CoPd (space group P21/m) / r²SCAN / computed bandgap 0.00 eV [experiment: Pd0.5Co0.5 (alloy): band gap = 0 eV (metallic, no gap)]
CaTl2O4 (space group Cmcm), Pb substituting for Tl, 1 in 12 / r²SCAN / computed widest band gap in the vicinity of the Fermi level 0.280 eV / computed energy gap between occupied and unoccupied states 0.000 eV
BaIn4Ge2 (space group P42/mnm) / PET-OMat-S (machine-learned potential) / average volume per atom 28.1 Å³ per atom
Zr₂Hf₃CN₄ (space group C2/m), Pb substituting for Zr (PbZr), site fraction 1/6 / LDA (remark: doubtful: it includes the strain energy of another functional's geometry) / energy of substitution 7.42 eV
ScTaS4 (space group P2/m), sheet, 3 layers / r2SCAN-L / electron affinity 5.88 eV
HgPd₅As (space group P4/mmm), neutral Hg self-interstitial (Hgᵢ), relative to the pure elements, supercell of 28 atoms / optB88-vdW (remark: doubtful: it includes the strain energy of another functional's geometry) / energy of formation 2.37 eV
LaCoIrGe2 (space group I-4m2), (100) surface, 4.1 Å film / PBEsol+DMFT / maximum long-time d-shell magnetic moment in the paramagnetic phase 0.432 Bohr magnetons / maximum equal-time d-shell moment 1.471 Bohr magnetons / QP mass enhancement 1.365
ScTi2Ga4 (space group I4/mmm), neutral Sc-on-Ga antisite, 28-atom cell / GGA-PBEsol / density of states within about 0.4 eV of the Fermi energy 0.829 states/eV per atom
In₃PtY₄ (space group P4/mmm), Pd substituting for Pt (PdPt), site fraction 1/4 / r²SCAN / energy of substitution 0.70 eV
Cu₂Mg₂Ba₃Sb₄ (space group P3̄m1) / GGA-PBEsol / computed energy gap between occupied and unoccupied states 0.148 eV
Sc₂Te₃(112̄0) surface (space group R3̄), 10.6 Å thick / HISS / electron affinity 4.67 eV
PdCo₃(100) surface (space group I4/mmm), 3.6 Å thick / r²SCAN / ⟨d_NN⟩ 2.430 Å / slab thickness d between the centres of the outermost atoms 2.261 Å / smallest interatomic separation 2.396 Å